Computed values

harmonic transition-state theory on r2SCAN+rVV10//rev-vdW-DF2 run on elementary step O2* → 2O* on the Rh(211) surface (remark: the same calculation in rev-vdW-DF2 missed its lab check on barriers; it probably has a faster way to split; the slab's lower magnetic state isn't used) finished: decadic logarithm of the forward rate coefficient in s⁻¹ at 200 °C = 9.7, decadic logarithm of the forward rate coefficient in s⁻¹ at 300 °C = 10.3, decadic logarithm of the forward rate coefficient in s⁻¹ at 400 °C = 10.7, log10(k_rev/s⁻¹) at 300 °C, per site at unit coverages = -12.5, common logarithm of the reaction probability per molecule striking the surface from the gas at 300 °C = 0.0
rev-vdW-DF2 run on decomposition of surface-bound CH2CH2OH to surface-bound CH2CHOH and hydrogen adatom on W(110) finished: breaking C-H bond distance at the TS = 1.41 Å, magnitude of the TS imaginary frequency with the slab atoms held fixed = 850 cm-1, Q_ads^TS (Bader, net) = -0.72 e, ZPVE correction to the forward barrier height = -0.18 eV
RPBE//rev-vdW-DF2 run on MoO3 adsorbed on the Mo(110) surface (remark: the same calculation in rev-vdW-DF2 missed its lab check on binding energies; some starts fell apart, so it may be short-lived) finished: Gibbs free energy change on adsorption (harmonic) at 200 °C and 10 Pa = -3.11 eV, Gibbs free energy change on adsorption (harmonic) at 300 °C and 10 Pa = -2.83 eV, Gibbs free energy change on adsorption (harmonic) at 400 °C and 10 Pa = -2.55 eV
HISS run on near-interface regular oxygen atom, a-Al2O3 on a-InGa3Zn2O8, 5.2 Å into the amorphous Al2O3 from interface 1, total charge +1, reaction: O-H → H on another O, sought towards the channel's middle (remark: one path at one site in one model; the reactants have a lower arrangement; not checked against measurements) finished: forward reaction barrier = 0.62 eV, ΔE_rxn = -0.51 eV
r2SCAN+rVV10 run on Ir(111) slab with a p(2×2) array of O adatoms in threefold fcc positions (¼ monolayer), C atom (bonded to H, 2 C and Pt; one of 3 alike) of intact adsorbed Pt(MeCp)Me3, at a coverage of 0.98/nm² finished: C–H bond length = 1.08 Å, shortest C–C bond = 1.39 Å, length of the longest carbon–carbon bond = 1.45 Å, C–Pt bond length = 2.36 Å, perpendicular height above the outermost heavy atom of the adsorbate-free substrate = 2.4 Å
HSE06 on r2SCAN geometries run on a-InGaZnO4 obtained at a quenching rate of 270 K ps⁻¹, Ga atom (with a share of the trapped electrons; neighbours O at 1.87, 1.93 and 2.06 Å; nearest metal In at 2.85 Å; 1.55 Å from the defect) at an O vacancy (charge 0; the missing O was bonded to 2 In, 1 Ga and 1 Zn; nearest metals Ga at 1.5 Å, Zn at 2.2 Å, In at 2.3 Å, In at 2.8 Å and Ga at 3.3 Å) (remark: such values missed their lab check; a learned potential made the glass) finished: quadrupole interaction constant C_Q of the ⁷¹Ga nucleus = 24.3 MHz, quadrupolar asymmetry parameter ηQ = 0.15
DD-PBE0 run on interstitial O in amorphous Ga-Zn oxide (Ga:Zn = 5:1), at a site where it rests at charge 0 as a peroxide ion, with O bonded to Ga at 1.84 Å, and O bonded to Ga at 1.87 Å, Ga at 1.93 Å (remark: a learned potential made the glass; not checked against measurements, and a related check on crystals missed; a single hole may be bound too weakly; one site in one model; a lower form of another sort isn't counted) finished: (0/-) charge transition level below the CBM = 1.84 eV, (-/2-) charge transition level below the CBM = 2.57 eV, (0/-) charge transition level above the VBM = 2.85 eV, (-/2-) charge transition level above the VBM = 2.12 eV
r2SCAN+rVV10 run on freestanding HfO2 membrane with (001) faces and 6 cation layers, derived from the monoclinic P21/c polymorph, lateral cell dimensions optimized, as-cut areas used, no adsorbates (remark: not checked against measurements) finished: mean d(M–O_2c) at the surface = 1.99 Å, average Bader charge on surface O atoms bonded to 2 cations = -1.25 e, mean d(M–O_3c) at the surface = 2.06 Å, average Bader charge on surface O atoms bonded to 3 cations = -1.30 e, mean d(M–O_4c) at the surface = 2.21 Å, average Bader charge on surface O atoms bonded to 4 cations = -1.37 e
LAK on r2SCAN geometries run on a-InGaZnO (In:Ga:Zn = 2:1:2), O atom (bonded to 3 In; 3.25 Å from the defect) at an O vacancy holding one H (charge -1; as H on metal; the missing O was bonded to 3 In and 1 Ga; nearest metals Ga at 1.6 Å, In at 2.2 Å, In at 2.4 Å, In at 2.5 Å and Ga at 3.4 Å) (remark: such values missed their lab check; a learned potential made the glass; the structure isn't a minimum in HSE06; it may ionize in a larger cell; metals trap two of the electrons, and in HSE06 such forms are almost never as stable as charge +1) finished: nuclear quadrupole coupling constant C_Q of ¹⁷O = 4.90 MHz
rev-vdW-DF2 run on gaseous Co(C8H12)(C7H7O) (C8H12 has SMILES CC1=C(C)C(C)=C1C, C7H7O has SMILES CC([O-])=C1C=CC=C1), from the crystal with space group P-1, 2 formula units per primitive cell finished: permanent dipole moment = 4.16 D, average Co-C bond distance = 2.016 Å
RPBE//rev-vdW-DF2 run on the reaction RuCl2(CO)2* → RuCl2(CO)* + CO* on Al-terminated RuAl(100) finished: barrier height from the adsorbed reactant to the transition state = 1.17 eV
optB88-vdW//r2SCAN+rVV10 run on clean (100)-oriented TiN surface, WF6 adsorbed on a full inhibitor layer of acetylacetone (enol) (bound by Hacac → C5H7O2* + ½ H2; 3.4 per nm²), less one molecule per cell,, surface cell area 1.78 nm² (remark: not checked against measurements; it binds more strongly between the inhibitors; its electronic state is in doubt; the adsorbed precursor is ionized, so this holds only at about one per cell) finished: adsorption energy for molecular (undissociated) adsorption, negative if favourable = -1.23 eV
rev-vdW-DF2//r2SCAN+rVV10 run on OH-terminated amorphous Al2O3 (7.2 OH nm⁻²), reaction [C4H12NSi]* + Mo(cht)(CO)3 → [C4H12NSi]Mo(cht)(CO)2* + CO (Mo(cht)(CO)3 = tricarbonyl(cycloheptatriene)molybdenum) at a full inhibitor layer of bis(dimethylamino)dimethylsilane (bound by SiMe2(NMe2)2 + H* → SiC4H12N* + C2H7N; 1.8 per nm²), less one molecule per cell,, surface cell area 1.11 nm² (remark: not checked against measurements; from a constrained structure, not a true saddle; one patch of a glass that a learned potential made; the constraint may raise the top; the slab has a lower form) finished: energy of the transition state with respect to the separated reactants = 0.91 eV, activation energy from the adsorbed state = 1.78 eV
rev-vdW-DF2//r2SCAN+rVV10 run on Cu(111) with one atom added on the surface, reaction Cu* + HCl(g) + PF3(g) → CuCl(PF3)(g) + 0.5 H2(g) at the added Cu atom (originally bonded to 3 Cu), 1.37 nm² supercell (remark: not checked against measurements) finished: overall reaction energy per atom removed = -0.46 eV
harmonic transition-state theory on RPBE//rev-vdW-DF2 run on decomposition of adsorbed SiF to F and Si adatoms over nickel/silicon-terminated NiSi(111) (remark: the surface itself rearranges; only an estimate, as no saddle converged) finished: decadic logarithm of the forward rate coefficient in s⁻¹ at 200 °C = 2.1, decadic logarithm of the forward rate coefficient in s⁻¹ at 300 °C = 3.9, decadic logarithm of the forward rate coefficient in s⁻¹ at 400 °C = 5.2, log10(k_rev/s⁻¹) at 300 °C, per site at unit coverages = 0.7
transition-state theory on r2SCAN+rVV10 (no better than guessing on published processes) run on clean copper (111) versus OH-terminated amorphous SiO2 (4.1 OH/nm²), initial uptake of AlCl3 after the inhibitor (dimethylamino)trimethylsilane (100 Pa; a layer with a one-molecule gap in each cell wherever it stays), precursor supplied at 10 Pa (remark: this method missed its lab check on sticking probabilities; first steps on ideal surfaces, not a film's selectivity; one patch of a glass that a learned potential made; the reference surface relaxed to a lower form; the slab has a lower form; this approach missed its lab check on selectivity; uptake on Cu(111) may be too high; uptake on SiO2 may be too high) finished: lg of the substrate-to-substrate uptake rate ratio, Cu(111) divided by SiO2, T = 150 °C = 0.0
LDA run on monoclinic P21/c HfO2 doped with 6.25% Si on the cation sites, in-plane lattice fixed to the polar phase's (111) plane at -3% biaxial strain, most stable orientation of this phase, one Hf30Si2O64 special quasirandom structure (remark: not checked against measurements; the monoclinic phase is strongly distorted) finished: εr^S (static, mean) = 19.6, εr,⊥ (static, clamped), long axis ~55° and twofold axis ~55° to the film's normal, normal within its acute angle = 18.5, mean optical dielectric constant = 4.91, lowest principal low-frequency permittivity at constant strain, electronic plus ionic = 15.3, intermediate principal static dielectric constant at constant strain = 19.1, highest principal static relative permittivity at constant strain = 24.6
LAK on r2SCAN geometries run on amorphous In-Zn oxide (In:Zn = 1:1), In atom (neighbours O at 2.10, 2.21, 2.28, 2.37 and 2.45 Å; H at 1.84 Å; nearest metal In at 3.12 Å; 1.84 Å from the defect) at interstitial H (charge -1; as H on metal; nearest metals In at 1.8 Å, Zn at 1.9 Å, In at 2.5 Å, In at 2.8 Å and Zn at 2.8 Å) (remark: such values missed their lab check, which had only other elements; a learned potential made the glass; usually not the lowest form at this charge; the sign means little, as η is near 1) finished: ¹¹⁵In NMR quadrupolar coupling parameter C_Q = -326 MHz, quadrupolar asymmetry parameter ηQ = 0.96
ωB97M-V//r2SCAN+rVV10 run on hydroxylated anatase TiO2(001) with 4.7 μ1-OH per nm², etch step HCl(g) → Cl (on 1 Ti) + H (on 1 O) (HCl splitting its H-Cl bond, starting over Ti and O), 1.28 nm² supercell (remark: not checked against measurements; other bonds change too) finished: relative energy of the most energetically favourable product found for the same dissociation (separated reactants taken as zero, bonding possibly unlike that in the equation) = -0.69 eV
r2SCAN+rVV10 run on orthorhombic Pca2_1 Hf0.5Zr0.5O2 doped with Ge on 6.25% of the cation sites, with uncompensated vacancies on 3.12% of the O sites, stress-free, Hf15Zr15Ge2O62 SQS supercell, one configuration finished: average effective coordination number of Ge = 2.7, mean bond distance of Ge to its bonded neighbours = 1.954 Å, average effective coordination number of Hf = 6.6, mean bond distance of Hf to its bonded neighbours = 2.124 Å, average effective coordination number of Zr = 6.5, mean bond distance of Zr to its bonded neighbours = 2.138 Å
r2SCAN on HSE06 geometries run on monoclinic ZrO2 in P21/c, oxygen-site carbon, charge +3, spin 1/2, on the O site with 3 Zr at a mean 2.09 Å, about C1 symmetry, nucleus: Zr with 7 O at 2.09 to 2.23 Å, 2.92 Å from the atom with the most spin (remark: the isotropic part lacks core polarization; in a test radical the isotropic part was over 25% off the all-electron value) finished: anisotropic component (A∥ − A_iso)/2 of the ⁹¹Zr hyperfine tensor = -1.71 MHz
ωB97X-D3(BJ) run on the gas-phase ligand exchange Rh(CH2CHCH2)3 + Si2H6 → RhH(CH2CHCH2)2 + CH2CHCH2SiH2SiH3 finished: entropy change of the reaction at 298 K and 1 bar = 45.1 J/(mol K), ZPE correction to ΔH_rxn = -3.3 kJ/mol
scalar-relativistic r2SCAN run on single gas-phase pair of neutral Cl and I atoms, ΔE = E_pair − ΣE_atom, lowest electronic state identified (remark: not checked against measurements) finished: E_int at R = 1.2 Å = 75.37 eV, E_int at R = 1.3 Å = 49.65 eV, E_int at R = 1.4 Å = 31.80 eV, E_int at R = 1.5 Å = 19.65 eV, E_int at R = 1.6 Å = 11.49 eV, E_int at R = 1.8 Å = 2.556 eV
r2SCAN ΔSCF on r2SCAN+rVV10 geometries run on bare Ru(0001), O atom (bonded to C, and to Ru of the surface; one of 3 alike) of intact adsorbed tricarbonyl(1,3-cyclohexadiene)ruthenium, coverage 0.99 per nm² (remark: not checked against measurements; at best metastable, as a reacted form is lower) finished: core-level O 1s binding-energy shift (relative to O bonded to C in gaseous Ru(chd)(CO)3, after adding the adsorbate-free surface's work function) = -3.25 eV, initial-state part of the O 1s shift (relative to O bonded to C in gaseous Ru(chd)(CO)3, after adding the adsorbate-free surface's work function) = -0.23 eV, final-state (screening) part of the O 1s shift (relative to O bonded to C in gaseous Ru(chd)(CO)3, after adding the adsorbate-free surface's work function) = -3.02 eV
ωB97M-V//ωB97X-D3(BJ) run on splitting of a free SeCl(NCO) molecule into neutral Se(NCO) and Cl fragments (remark: not checked against measurements) finished: bond strength (BDE, 0 K) = 2.47 eV
a collision-limit estimate on ωB97M(2)//PBE0-D3(BJ) run on gas-phase reaction W(CO)5(CNMe) → W(CO)4(CNMe) + CO, CNMe: methyl isocyanide (remark: not checked against measurements) finished: upper-limit estimate of log10(k∞ / s⁻¹) at T = 200 °C = -1.9, upper-limit estimate of log10(k∞ / s⁻¹) at T = 300 °C = 1.9, upper-limit estimate of log10(k∞ / s⁻¹) at T = 400 °C = 4.5
r2SCAN on r2SCAN+rVV10 geometries run on amorphous-phase GeSe2, reaction Se-Se + HF → Se-F + H-Se of one molecule with one Se-Se bond, at one 2.41 Å bond picked for a low transition state and for a low product, with the attacked Se bonded to 1 Ge and 1 Se, and the leaving Se to 1 Ge and 1 Se at an angle of 86° to the bond (remark: the same calculation in r2SCAN+rVV10 missed its lab check on reaction energies; a learned potential made the glass) finished: energy of the product minus that of the free molecule plus the empty glass = 0.89 eV
LC-ωPBE-D3(BJ)/SMD//B3LYP-D4 run on aqueous reaction H14F2Si10 (SMILES F[Si]1(F)[SiH]2[SiH2][SiH]3[SiH2][SiH]([SiH2]2)[SiH2][SiH]1[SiH2]3) + H2O2 → H14F2OSi10 (SMILES F[Si]1(F)O[SiH]2[SiH2][SiH]3[SiH2][SiH]([SiH2]2)[SiH2][SiH]1[SiH2]3) + H2O, non-ionized species at 1 mol·L⁻¹ in pure water, solvent not modeled explicitly (remark: checked against only a few measurements) finished: reaction Gibbs energy ΔrG at 25 °C = -508.3 kJ/mol
ωB97X-D3(BJ) run on gaseous RuHCl, name: chlorohydridoruthenium (remark: a ground state's spin is unsure) finished: harmonic normal-mode frequency no. 1 of 3 counted from the lowest = 257 cm-1, harmonic normal-mode frequency no. 2 of 3 counted from the lowest = 386 cm-1, harmonic normal-mode frequency no. 3 of 3 counted from the lowest = 1856 cm-1
transition-state theory on r2SCAN+rVV10 run on OH-terminated amorphous SiO2 (4.1 OH nm⁻²), reaction O-[C3H9Si]* + HfI4 → O-HfI3* + [C3H9Si]I at a full inhibitor layer of (dimethylamino)trimethylsilane (bound by SiMe3(NMe2) + H* → SiC3H9* + C2H7N; 2.8 per nm²), 1.45 nm² surface unit cell, gas-phase pressure of 10 Pa (remark: not checked against measurements; one patch of a glass that a learned potential made; the slab has a lower form; with estimated vibrations) finished: log₁₀ of the net reaction rate per surface site (s⁻¹) at 150 °C, side reactions ignored = -20.0, log₁₀ of the net reaction rate per surface site (s⁻¹) at 250 °C, side reactions ignored = -16.4, log₁₀ of the net reaction rate per surface site (s⁻¹) at 350 °C, side reactions ignored = -13.9
scalar-relativistic r2SCAN run on single gas-phase pair of neutral Se and Re atoms, unrestricted formalism, lowest electronic state obtained finished: net number of unpaired electrons at 0.35 Å = 1, net number of unpaired electrons at 0.4 Å = 3, net number of unpaired electrons at 0.45 Å = 3, net number of unpaired electrons at 0.5 Å = 1, net number of unpaired electrons at 0.6 Å = 1, net number of unpaired electrons at 0.7 Å = 1
transition-state theory on RPBE//r2SCAN+rVV10 run on clean Si(001)-2×1, reaction AsH3(g) → AsH2* + H* (dissociative adsorption) at neighbouring atoms of two dimers in one row (bare Ge and bare Ge), 2.36 nm² cell (remark: r2SCAN+rVV10 missed its lab check on barriers; a state with two lone dangling bonds may have a lower, spin-polarized form) finished: log10 r (r in s⁻¹ per free site), from the gas phase at 1 Torr and 400 °C = 0.4, log10 r (r in s⁻¹ per free site), from the gas phase at 1 Torr and 600 °C = 0.9, log10 r (r in s⁻¹ per free site), from the gas phase at 1 Torr and 800 °C = 1.2, log10 r (r in s⁻¹ per free site), from the gas phase at 1 Torr and 1000 °C = 1.5, log₁₀ of the first-order rate constant for reaction from the adsorbed state, in s⁻¹, at 400 °C = 9.2